DFT results

HSE run on interstitial O near the interface of orthorhombic Hf0.5Zr0.5O2(100) on amorphous SiO2, 1.3 Å into the amorphous SiO2 from interface 1, bonded to 1 O + 1 Si at charge 0, bonded to 1 Hf + 1 Si at charge -2 (remark: one site in one model; shallow levels aren't counted) finished: thermodynamically stable charge state at E_F = E_VBM of orthorhombic Hf₀.₅Zr₀.₅O₂ = 0.00 e, lowest-energy charge state with the Fermi level at the conduction-band minimum of orthorhombic Hf₀.₅Zr₀.₅O₂ = -2 e